Task: estimate the LDA+U result for Nd$_3$InN in No. 221.
Answer: net moment 1.89 μB per atom

Q: What does PBEsol+SOC give for Mn$_3$Pt$_2$ in No. 123 (ε_[100] = -2%, uniaxial) (remark: not the ground state; doubtful)?
A: The net moment is 1.71 μB per atom.

Q: What does HSE give for rhombohedral BiFeO$_3$ in No. 161 ((10$\bar{1}$0)-plane biaxial strain: +2%, cell clamped out of plane)?
A: The net moment is 0.00 μB per atom.
As measured, BiFeO3 (perovskite) has a saturation moment per atom of 0.01 μB (in a saturating field, 5 K, weak ferromagnetism of canted antiferromagnet, epitaxial film, SQUID magnetometry).

Task: estimate the MS-PBEl result for MnAu5 in P-62m (+4.5% shear strain between [0001] and [1-100]).
Answer: net moment 0.75 μB per atom

Q: What does r²SCAN give for RuAlCl6 in R-3m (-2% uniaxial strain along [0001]) (remark: not the ground state)?
A: The net moment is 0.00 μB per atom.

Q: What does r²SCANh give for LiLa2FeO6 in R-3 (remark: not the ground state)?
A: The net moment is 0.30 μB per atom.

Task: estimate the GGA-PBEsol result for MnIr2 in Cmmm.
Answer: net moment 0.62 μB per atom

Q: What does GGA-PBEsol give for CrMo$_2$Pt$_6$Zn$_3$ in No. 65 (remark: not the ground state)?
A: The net moment is 0.10 μB per atom.